Simulation summary

ωB97M-V//ωB97X-D3(BJ) run on silyl-transfer reaction Ga(CH3)3 + SiH2Cl2 → Ga(SiHCl2)(CH3)2 + CH4 in the gas phase (remark: not checked against measurements) finished: reaction Gibbs energy Δ_rG at 200 °C and 1 bar = -21.6 kJ mol⁻¹, reaction Gibbs energy Δ_rG at 300 °C and 1 bar = -19.7 kJ mol⁻¹, reaction Gibbs energy Δ_rG at 400 °C and 1 bar = -17.6 kJ mol⁻¹